First-principles data

Compound	Space group	lab value	Method	E$_f$ [eV per atom]
R-Nb$_2$O$_5$	C2/m	Nb2O5 (phase not stated): formation enthalpy -455.2 kcal/mol (298 K, combustion calorimetry)	r2SCAN	-2.9
Li2Ge2S5	Pmm2	-	r2SCAN+rVV10	-0.8